Calculated properties

[DFT-PBEsol] Σ9 (221) symmetric tilt grain boundary about the [1-10] axis in fcc Cu, pulled along its normal at 0 K with the lateral lattice held, 80-site bicrystal 5.1 Å across at its narrowest with boundaries 12 Å apart, 450 eV cutoff, strain counted from the clean bicrystal's length, tension positive (remark: not fully relaxed): normal stress at 21% strain = 11.0 GPa
[DFT-PBEsol] perfect WC-structured TaN, pulled normal to (0001) at 0 K with the lateral lattice held and no shear, in its smallest cell, which allows no slip, tension positive: normal stress at 33.75% strain = 112.7 GPa, normal stress at 34.5% strain = 112.4 GPa, normal stress at 36% strain = 111.5 GPa, normal stress at 39% strain = 108.2 GPa, normal stress at 42% strain = 103.6 GPa